Computed values

Task: estimate the r2SCAN ΔSCF on r2SCAN+rVV10 geometries result for a Si atom (in C3H9Si; bonded to 3 C, and to Si of the surface) of the adsorbed product of the step SiMe3(NMe2) → SiMe3* + NMe2* on bare Si(100) in the p(2×2) buckled-dimer reconstruction (coverage 0.85 per nm²) (remark: not checked against measurements; the product may have lower forms).
Answer: E_B(Si 2p3/2) − E_B(Si 2p3/2, Si bonded to N and 3 C in SiMe3(NMe2) gas) -0.92 eV, initial-state part of the Si 2p3/2 shift (relative to Si bonded to N and 3 C in gaseous SiMe3(NMe2)) 1.09 eV and final-state (screening) part of the Si 2p3/2 shift (relative to Si bonded to N and 3 C in gaseous SiMe3(NMe2)) -2.01 eV

Q: What does scalar-relativistic Hartree-Fock give for a neutral He atom interacting with a neutral Re atom in vacuum (lowest electronic state found, relative to the separate atoms) (remark: not checked against measurements)?
A: The interaction energy at a separation of 0.1 Å is 9246.0 eV, the interaction energy at a separation of 0.125 Å is 6319.4 eV, the interaction energy at a separation of 0.15 Å is 4514.6 eV, the interaction energy at a separation of 0.2 Å is 2501.1 eV, the interaction energy at a separation of 0.25 Å is 1518.4 eV and the interaction energy at a separation of 0.3 Å is 993.3 eV.

Q: What does DFT-LDA give for monoclinic P21/c HfO₂ with 6.25% Sn substitution on the cation sublattice and 3.12% uncompensated vacancies on the O sublattice (stress-free, one quasi-random Hf30Sn2O62 cell) (remark: not checked against measurements)?
A: The mean static relative permittivity at constant strain is 18.6, the ⟨ε_∞⟩ is 5.22, the minimum principal static dielectric constant (clamped, constant strain) is 15.6, the intermediate principal static dielectric constant at constant strain is 19.4 and the largest principal static relative permittivity ε^S is 20.8.

Q: What does transition-state theory on r2SCAN+rVV10 give for the reaction C-H* + RuO4 → C-(RuO4·H)* at a full inhibitor layer of 1,3-dimethylimidazol-2-ylidene (bound by IMe + H* → C5H9N2*; 0.7 per nm²) on methylated amorphous SiO₂ with 2.8 × 10¹⁴ Si-CH₃/cm² and 1.4 × 10¹⁴ OH/cm² (SiOCH model) (1.45 nm² cell, gas at 10 Pa) (remark: not checked against measurements; an unconfirmed saddle; one patch of a glass that a learned potential made; the product can fall back, so it assumes a further step that takes 1 s; the slab may have a lower form; with estimated vibrations)?
A: The log10 of the net rate per site in s⁻¹ at 150 °C, ignoring competing reactions is -8.2, the log10 of the net rate per site in s⁻¹ at 250 °C, ignoring competing reactions is -6.7 and the log10 of the net rate per site in s⁻¹ at 350 °C, ignoring competing reactions is -6.2.

Task: estimate the HSE06 hybrid DFT result for La- and F-doped o-HfO₂ (Pca2₁), La on 6.25% of cation sites and F on 3.12% of anion sites (stress-free, one quasi-random Hf30La2O62F2 cell, single domain, axis 1 the long one and 3 along the polarization as counted from fluorite) (remark: not checked against measurements).
Answer: elastic tensor component C44 91 GPa, elastic tensor component C55 76 GPa and elastic tensor component C66 118 GPa

Q: What does transition-state theory on rev-vdW-DF2//r2SCAN+rVV10 give for the reaction Ru(tmm)(CO)3 → C7H5O3Ru* + H* (by C-H scission; Ru(tmm)(CO)3 = tricarbonyl(trimethylenemethane)ruthenium) at a full inhibitor layer of pivalic acid (bound by tBuCOOH → C5H9O2* + ½ H2; 3.8 per nm²) on clean Ru(0001) surface (1.57 nm² cell, gas at 10 Pa) (remark: not checked against measurements; from a constrained structure, not a true saddle; the inhibitors move aside, over an unknown barrier; the top may be a constrained point on the way into the layer; with estimated vibrations)?
A: The Arrhenius activation energy of the reaction from the adsorbed state at 250 °C is 1.94 eV, the log10[k(250 °C)/s⁻¹] for the adsorbed precursor state reacting is -6.6, the lg(k_rev/s⁻¹), T = 250 °C is 0.4 and the log10 of the reactive uptake coefficient at 250 °C is -20.5.

Task: estimate the ωB97M-V/SMD//B3LYP-D4 result for the second transition state in the aqueous cleavage of the Ga-O bond of Ga(OH)2(H2O)-OGa(OH)2(H2O) (a cluster model of Ga2O3) by HO2⁻ (keeping its O-O bond) (3 further explicit waters, etchant at 1 mol/L, a path on which the metal first binds the new group; at this point: H transfer).
Answer: Ga(central)–O(leaving) Wiberg index 0.72, intrinsic atomic orbital partial charge on the central gallium atom 1.34 e and IAO charge on the leaving O -0.99 e

Q: What does rev-vdW-DF2//r2SCAN+rVV10 give for the reaction [C2H5O]* + Hf(NMe2)4 → NMe2* + [C2H5O]Hf(NMe2)3 (Hf(NMe2)4 = tetrakis(dimethylamido)hafnium) at a full inhibitor layer of ethanol (bound by EtOH + OH* → C2H5O* + H2O; 4.7 per nm²), less one molecule per cell, on a-Ta₂O₅ with an OH site density of 4.7 sites/nm² (1.27 nm² cell) (remark: not checked against measurements; one patch of a glass that a learned potential made; the slab has a lower form)?
A: The reaction energy from the separated reactants to the separated products is -0.15 eV.

Q: What does DFT (PBEsol) give for randomly placed Si atoms on Ti sites in TiSi2 (Cmcm) (6.1 per 100 lattice sites, or 18% of the Ti sites) (remark: many defects may have changed form on relaxing)?
A: The N(E_F) is 0.31 states/(eV atom).

Task: estimate the r2SCAN meta-GGA result for an O atom (bonded to 3 In; 3.67 Å from the defect) at an O vacancy (charge +2; the missing O was bonded to 2 In and 1 Ga; nearest metals Ga at 2.4 Å, In at 2.5 Å, In at 2.5 Å, Ga at 3.0 Å and Zn at 3.1 Å) in a-InGaZnO₄ (remark: not checked against measurements; a learned potential made the glass; without the cell's charged background, about 0.2 eV higher per unit of positive charge; with the core hole its sign may differ).
Answer: initial-state O 1s core-level shift (CLS) from the mean O binding energy in the defect-free film -0.19 eV and defect-induced initial-state shift in the O 1s binding energy of the same atom 0.36 eV

Q: What does transition-state theory on optB88-vdW//r2SCAN+rVV10 give for the reaction O-H* + Hf(NMe2)4 → O-Hf(NMe2)3* + HNMe2 (Hf(NMe2)4 = tetrakis(dimethylamido)hafnium) at a full inhibitor layer of acetic acid (bound by AcOH + OH* → C2H3O2* + H2O; 3.4 per nm²), less one molecule per cell, on amorphous WO₃ slab with a surface OH density of 4.1 per nm², modeling the native oxide on tungsten (1.46 nm² cell, gas at 10 Pa) (remark: not checked against measurements; from a constrained structure, not a true saddle; may be too low, as electrons probably enter the slab's coarsely sampled conduction band; one patch of a glass that a learned potential made; the constraint may raise the top; with estimated vibrations)?
A: The Arrhenius activation energy of the reaction from the adsorbed state at 250 °C is 0.74 eV, the log10[k(250 °C)/s⁻¹] for the adsorbed precursor state reacting is 6.1, the lg(k_rev/s⁻¹), T = 250 °C is 3.2 and the log10 of the reactive uptake coefficient at 250 °C is -0.9.

Task: estimate the HSE06 on r2SCAN geometries result for interstitial Sb in a-SiCN:H with 39 at.% H (mean over cells' lowest sites) (remark: not checked against measurements; the glass is a bond-switching model).
Answer: E(2+/1+) - E_VBM 0.36 eV, E(1+/0) - E_VBM 1.60 eV and E(0/1-) - E_VBM 2.72 eV

Q: What does RPBE ΔSCF on r2SCAN+rVV10 geometries give for an F atom (bonded to Al and Ru of the surface) of reacted CF (split into C (on Al and Ru) and F (on Al and Ru)) on pristine RuAl(110) (coverage 1.00 per nm²) (remark: its lab check passed, but had no case like this; other products may be lower)?
A: The F 1s core-level binding energy (CLBE, Fermi-level reference, aligned to one measured peak) is 684.16 eV.

Task: estimate the r2SCAN+rVV10 result for wurtzite Al0.75Sc0.25N with In on 4.17% of the cation sites (stress-free, one quasi-random Al34Sc12In2N48 cell).
Answer: effective coordination number around N 3.8 and mean N bond length 1.937 angstrom

Task: estimate the RPBE + Boltzmann transport result for V₃B₂ (P4/mbm) (remark: the same calculation in r2SCAN missed its lab check).
Answer: electron-phonon resistivity at 373 K along [100] 17.7 μΩ·cm, electron-phonon resistivity at 373 K along [001] 10.3 μΩ·cm and phonon-limited electrical resistivity at 373 K, averaged over directions 14.3 μΩ·cm

Q: What does r2SCAN+SOC + Boltzmann transport with a constant relaxation time give for Nb7Ru6B8 (P6/m) (r2SCAN structure) (remark: the same calculation in r2SCAN missed its lab check on Hall coefficients for a constant mean free path; a component's sign depends on the scattering that is assumed; so anisotropic that a polycrystal's value can lie far from the mean)?
A: The normal Hall coefficient at 295 K (low field along a, negative for n-type conduction) is -1.91 ×10⁻¹⁰ m³/C, the weak-field ordinary Hall constant at 295 K for a c-axis field (positive if hole-like) is -47.1 ×10⁻¹⁰ m³/C and the ordinary Hall coefficient R_0 in the weak-field limit at 295 K, averaged over directions (negative for electron-like carriers) is -17.0 ×10⁻¹⁰ m³/C.

Task: estimate the r2SCAN meta-GGA result for MoSi2 (I4/mmm) (C11b structure, in compression along [001], other stresses relaxed) (remark: not checked against measurements; approximate; only a few wavevectors were tested).
Answer: σ_true at first loss of stability (by phonon softening) 136.1 GPa and compressive engineering strain at first instability 16.6 %

Q: What does a collision-limit estimate on r2SCAN-D4//PBE0-D3(BJ) give for the gas-phase reaction TiCp2(OH)2 → TiCp2(OH) + OH (remark: not checked against measurements)?
A: The upper bound on log10(k∞/s⁻¹) at 200 °C is -18.6, the upper bound on log10(k∞/s⁻¹) at 300 °C is -12.1 and the upper bound on log10(k∞/s⁻¹) at 400 °C is -7.5.

Q: What does ωB97M-V without VV10//ωB97X-D3(BJ) give for gaseous AlCl2(dmp) (name: dichloro(3-dimethylaminopropyl)aluminium)?
A: The dipole moment is 6.04 D.

Q: What does ωB97M-V//ωB97X-D3(BJ) give for the gas-phase dissociation RuCp(dmpd)⁺ → Ru(dmpd)⁺ + Cp (dmpd: 2,4-dimethylpentadienyl) (remark: not checked against measurements)?
A: The 0 K dissociation energy is 4.31 eV.

Task: estimate the harmonic transition-state theory on RPBE//rev-vdW-DF2 result for splitting of chemisorbed Al(C₂H₅)₂Cl into adsorbed Al(C₂H₅)₂ and a chlorine adatom on Al-terminated Al₃Ta(110).
Answer: log10 k_f(200 °C) in s⁻¹ 9.3, log10 k_f(300 °C) in s⁻¹ 9.9, log10 k_f(400 °C) in s⁻¹ 10.4, log10 of the reverse reaction rate per site in s⁻¹ at unit coverages and 300 °C 10.9 and log₁₀ of the surface reaction probability per collision from the gas phase at 300 °C -4.3

Q: What does HSE06 on r2SCAN geometries give for an O atom (bonded to 3 Ga; 2.24 Å from the defect) at an O vacancy holding two H (charge 0; as two H on metals; the missing O was bonded to 3 Ga; nearest metals Ga at 1.7 Å, Ga at 1.9 Å, Ga at 2.1 Å, Ga at 2.9 Å and Ga at 3.2 Å) in a-Ga₂O₃ (remark: such values missed their lab check; a learned potential made the glass)?
A: The ¹⁷O quadrupolar coupling constant C_Q is 6.75 MHz.

Task: estimate the r2SCAN+rVV10 result for one adsorbed Cu atom on a (110)-oriented Ta substrate compressed by 1.5% along both in-plane directions.
Answer: nearest-neighbor Ta distance at the lowest-energy site 2.56 angstrom, vertical distance above the outermost atom of the clean surface, at the minimum-energy site 1.91 angstrom, Bader charge at the lowest-energy site -0.44 e and abs(m_s) of the adatom from Hirshfeld partitioning, lowest-energy adsorption site 0.00 Bohr magnetons

Q: What does r2SCAN-D4/SMD//B3LYP-D4 with 12 explicit outer waters give for the aqueous half-reaction [RuF(H2O)5]²⁺ + e⁻ ⇌ [RuF(H2O)5]⁺ (remark: the method's mean absolute error on like measurements is 0.30 V)?
A: The standard electrode potential relative to the standard hydrogen electrode (SHE) is -0.33 V.